Computed values

Compound, Space group, Case, Method, Result, experiment
hexagonal magnesium sulfide (MgS), No. 186, -, PBEsol, density 2.077 g/cm³; mean distance to the nearest neighbour 2.445 Å; lattice constant a 4.003 Å; lattice constant c 19.48 Å; mean distance from the Mg site to its 4 nearest neighbours 2.446 Å, "MgS (cubic, Fm-3m): density = 2.68 g/cm³ (298 K)"
rhombohedral C₂KO₆Tl, No. 148, -, mBEEF, onset of strong absorption (10 per μm) 3.425 eV; reflectance at 589 nm 9.659 %; refractive index at 589 nm 1.902; extinction coefficient at 589 nm 0.000; refractive index at 193 nm 1.573; extinction coefficient at 193 nm 0.119, -
NOClF4, I4cm, at 1 GPa, HSE06+D3, calculated smallest direct gap 3.744 eV; hole mass (harmonic mean over directions) 6.268 m_e, -
tetragonal intermetallic Zr₂Ir, No. 140, -, PBEsol+SOC, density of states within about 0.2 eV of the Fermi level 1.117 states/eV per atom, -